First-principles data

1. the gas-phase dissociative electron attachment e⁻ + ZrCpBr3 → ZrCpBr2 + Br⁻: r2SCAN-D4//ωB97X-D3(BJ) (remark: not checked against measurements) thermochemical threshold energy at 0 K 0.75 eV
2. surface reaction C2H4_ads → CH2CH_ads + H_ads on Rh(111) with 6.0 × 10¹⁴ cm⁻² of preadsorbed CH3C, 1.01 nm² of surface per periodic cell: harmonic transition-state theory on optB88-vdW//rev-vdW-DF2 (remark: the same calculation in rev-vdW-DF2 missed its lab check on clean surfaces' barriers; any barrier to entering the layer is left out) log10 of the reaction probability per collision from the gas (300 °C, if the layer doesn't block it) -1.8
3. clean (100) surface of silicon with p(2×2) ordering of buckled dimers, O atom (bonded to H and O, and to Si of the surface) of intact adsorbed H2O2, coverage 0.85 × 10¹⁴ cm⁻²: HSE06 ΔSCF on r2SCAN+rVV10 geometries (remark: at best metastable, as a reacted form is lower; less sure, as electrons probably drifted into a level that the hole pulls down) core-level O 1s binding energy (from the vacuum level of the adsorbate-free surface, calibrated to one measured line) 539.92 eV
4. reaction Ru(Me-amd)2(CO)2(g) + 6 Al(C2H5)3(g) → RuAl6(s) + 2 CH3CHNCH3(g) + 13 C2H4(g) + 6 C2H6(g) + 2 CO(g) + 2 NH3(g), Me-amd: N,N'-dimethylacetamidinate: ωB97M-V with measured sublimation enthalpies and rev-vdW-DF2's formation energy of the solid (remark: this method missed its lab check) reaction enthalpy at 298 K 4.36 eV
5. F/O/Mo(110) (3.6 F nm⁻² adsorbed after ½ ML O in threefold hollows with 2×1 order), reaction 1/2 F2(g) → F(surface), simulation cell with a 1.12 nm² cross-section parallel to the surface: rev-vdW-DF2//r2SCAN+rVV10 (remark: r2SCAN+rVV10 missed its lab check) mean reaction energy (from zero up to this coverage) -3.79 eV
6. clean W(110) surface, reaction HfCp(NMe2)3 → C11H22HfN3* + H* (by C-H scission; HfCp(NMe2)3 = (cyclopentadienyl)tris(dimethylamido)hafnium) at a full inhibitor layer of 1,3-dimethylimidazol-2-ylidene (bound by IMe → C5H7N2* + ½ H2; 3.4 per nm²), less one molecule per cell,, 1.48 nm² slab cell, gas phase at 10 Pa: transition-state theory on rev-vdW-DF2//r2SCAN+rVV10 (remark: not checked against measurements; with estimated vibrations) log10 of the reverse rate constant in s⁻¹ (250 °C) 3.0, log10 of the reaction probability per collision (250 °C) -6.2
7. vacancy-compensated Y-doped ZrO2 (monoclinic, P21/c) with 6.25% Y on cation sites and 1.56% vacancies on O sites, in-plane cell vectors of the polar phase's (001) plane scaled by +1% biaxial strain, own orientation of lowest energy, one special quasi-random Zr30Y2O63 cell: LDA (remark: not checked against measurements) mean static permittivity (at fixed strain) 19.5, static permittivity normal to the film (at fixed strain, with its long axis along the film's normal and its twofold axis in the film's plane) 16.4, mean optical permittivity 5.21, lowest principal static permittivity (at fixed strain) 16.2, middle principal static permittivity (at fixed strain) 20.7, highest principal static permittivity (at fixed strain) 21.7
8. InGaZnO4 (amorphous, quench rate = 270 K/ps), O atom (bonded to 1 In, 2 Ga and 1 Zn; 3.59 Å from the defect) at interstitial H (charge -1; as a hydroxyl; nearest metals Ga at 2.4 Å, In at 2.5 Å, Zn at 2.5 Å, In at 2.8 Å and In at 2.8 Å): r²SCAN (remark: such values missed their lab check; a learned potential made the glass; metals trap two of the electrons, and in HSE06 such forms are almost never as stable as charge +1; includes a lasting rearrangement of the glass) quadrupole coupling C_Q of ¹⁷O 2.08 MHz, field-gradient asymmetry η 0.50
9. gas-phase insertion reaction of SiCl2 with SiH3N(CH3)2 giving CH3N(CH3)SiH2SiHCl2: transition-state theory with Eckart tunneling on PBE0-D3(BJ)//ωB97X-D3(BJ) (remark: the same calculation in ωB97M-V missed its lab check on rates; may be far slower at low pressure) log10 of the rate constant in cm³ molecule⁻¹ s⁻¹ (100 °C, high-pressure limit) -16.7, log10 of the rate constant in cm³ molecule⁻¹ s⁻¹ (200 °C, high-pressure limit) -16.4, log10 of the rate constant in cm³ molecule⁻¹ s⁻¹ (300 °C, high-pressure limit) -16.2, log10 of the rate constant in cm³ molecule⁻¹ s⁻¹ (400 °C, high-pressure limit) -16.0
10. m-HfO2 (P21/c) with Zr on 25% of cation sites, dopants filling adjacent cation planes in turn normal to the polar-phase b axis, Hf24Zr8O64 supercell, cell shape and volume relaxed to zero stress: PBEsol (remark: not checked against measurements) energy relative to the polar Pca21 phase -58.4 meV per formula unit
11. gas-phase dissociative electron attachment e⁻ + Sn(tBu)(NMe2)2 → Sn(NMe2)2⁻ + tBu: ωB97M-V//ωB97X-D3(BJ) (remark: not checked against measurements) thermochemical threshold energy at 0 K 0.12 eV
12. Hf–O bond cleavage in the hafnium silicate cluster model HfF3–OSi(OH)3 by aqueous H2O2 with the reagent's O–O bond left intact, 3 additional explicit H₂O, etchant at 1 mol L⁻¹, path starting with binding of the new group at the metal center: ωB97M-V/C-PCM//B3LYP-D4 (remark: this method missed its lab check; includes the metal's uptake of water; the metal may hold too few waters; forms with a further bridge, which can be much lower, were left out) Gibbs energy of the product complex relative to the separated reactants (25 °C) -96.9 kJ/mol
13. unsupported 8-cation-layer (101) slab cleaved from ferroelectric o-Hf0.5Zr0.5O2 (Pca21), polar axis c, Hf and Zr in alternate planes, in-plane lattice relaxed, with areas as cut, with 1 × (OH⁻ added on the positive face and H⁺ added on the negative face) per 37 Å² cell: r2SCAN+rVV10 (remark: not checked against measurements) lower principal in-plane strain from the bulk's lattice (positive if tensile) -2.96 %, higher principal in-plane strain from the bulk's lattice (positive if tensile) 0.90 %, energy gained by relaxing the in-plane lattice 25.5 meV per cation
14. the reaction CH2N* → HCN* + H* on Si-terminated tetragonal MoSi2(112): optB88-vdW//rev-vdW-DF2 (remark: not checked against measurements; the surface itself rearranges) reaction energy (each species adsorbed separately) 0.06 eV
15. the aqueous cleavage of the Ge-Ge bond of Ge(GeH3)(OH)2-GeH3 (a cluster model of germanium) by water (helped by NH3), 3 further explicit waters, etchant at 1 mol/L, associative path: ωB97M-V/SMD//B3LYP-D4 (remark: this method missed its lab check) electronic energy of the reactant complex relative to the separated reactants -46.3 kJ/mol, electronic energy of the first transition state relative to the separated reactants (Ge-O forms and H transfer) -7.8 kJ/mol, electronic energy of the first intermediate relative to the separated reactants (adduct) -17.7 kJ/mol, electronic energy of the second transition state relative to the separated reactants (Ge-Ge breaks) 29.1 kJ/mol, electronic energy of the second intermediate relative to the separated reactants (with the bond broken and a new group on the center) 13.6 kJ/mol, electronic energy of the third transition state relative to the separated reactants (H transfer) 49.5 kJ/mol
16. amorphous In-Ga-Zn oxide (In:Ga:Zn = 1:1:4), H atom (neighbours Zn at 1.77 Å (which has 4 O), Zn at 2.02 Å (4 O), In at 2.41 Å (5 O); nearest O at 2.36 and 2.50 Å) at interstitial H (charge 0; as H on metal; nearest metals Zn at 1.8 Å, Zn at 2.0 Å, In at 2.4 Å, Zn at 2.6 Å and In at 3.0 Å): HSE06 on r2SCAN geometries (remark: a learned potential made the glass; the structure isn't a minimum in HSE06; this form is never the stable one in HSE06) isotropic ¹H hyperfine coupling 705 MHz, principal ¹H hyperfine value (smallest in size) 703 MHz, principal ¹H hyperfine value (middle in size) 705 MHz, principal ¹H hyperfine value (largest in size) 707 MHz
17. Al (Fm-3m), tensile loading in the [221] direction, uniaxial stress state: r²SCAN true tensile stress (at 1% tensile strain) 1.14 GPa, true tensile stress (at 2.5% tensile strain) 2.68 GPa, true tensile stress (at 5% tensile strain) 4.86 GPa, true tensile stress (at 7.5% tensile strain) 6.40 GPa, true tensile stress (at 10% tensile strain) 7.22 GPa, true tensile stress (at 12.5% tensile strain) 7.34 GPa
18. Pt2Si (I4/mmm), interstitial Si: PBEsol + transition-state theory with r2SCAN vibrations (remark: the same calculation in r2SCAN missed its lab check on diffusion in compounds; a lower path may exist) log10 of the defect's own diffusion coefficient in cm²/s at 300 °C (along c) -14.5
19. Hf0.5Zr0.5O2:Ti (Pca2₁, Ti on 12.5% of cation sites), (001) film, 0% biaxial strain, one Hf14Zr14Ti4O64 SQS: r2SCAN+rVV10 mean Born effective charge of Ti 5.29 e, mean Born effective charge of Hf 5.31 e, mean Born effective charge of Zr 5.37 e, mean Born effective charge of O -2.67 e
20. three-layer WS2/MoS2/WS2 vdW heterostack with stacking order AbA-BcB-CbC (lowest layer first), stacking listed bottom to top, anions in uppercase, layers strained to a common in-plane lattice constant: LDA (remark: not checked against measurements) spacing between the facing atomic planes of layers 1 and 2 (from the bottom) 2.909 Å, spacing between the facing atomic planes of layers 2 and 3 (from the bottom) 2.935 Å
21. (101) surface of α-cristobalite SiO2 with a single-silanol density of 4.9 nm⁻², Hf atom (in Cl3Hf; bonded to 3 Cl, and to 2 O of the surface) of the adsorbed product of the step O-H* + HfCl4 → O-HfCl3* + HCl, coverage 0.61 × 10¹⁴ cm⁻²: r2SCAN on r2SCAN+rVV10 geometries (remark: the product may have lower forms) Bader charge of Hf (ground state) 2.47 e, Bader charge of Hf (with the core hole, counting its charge) 2.52 e, adsorbate's gain of Bader electrons with the core hole (which overstates the charge transfer) 0.30
22. Sr-doped ferroelectric ZrO2 (Pca21, 6.25% cation substitution, 3.12% of O sites vacant for charge compensation) with dopants filling adjacent (001) cation planes one after another, Zr30Sr2O62 supercell, cell shape and volume relaxed to zero stress: PBEsol mean static permittivity (at fixed strain) 28.9, static permittivity along the long axis a (at fixed strain) 24.3, static permittivity along b (at fixed strain) 28.8, static permittivity along the polar axis c (at fixed strain) 33.6
23. gaseous RuMeCl2, name: dichloro(methyl)ruthenium: CCSD(T)//ωB97X-D3(BJ) (remark: not checked against measurements; a ground state's spin is unsure) adiabatic ionization energy 9.20 eV
24. wurtzite-type ZnO with sodium substituted on 4.17% and aluminum on 4.17% of the cation sites, cell and ions relaxed to zero stress, single Zn44Na2Al2O48 SQS cell: LDA (remark: the same calculation in r2SCAN+rVV10 missed its lab check) optical permittivity perpendicular to c 4.74, optical permittivity along c 4.80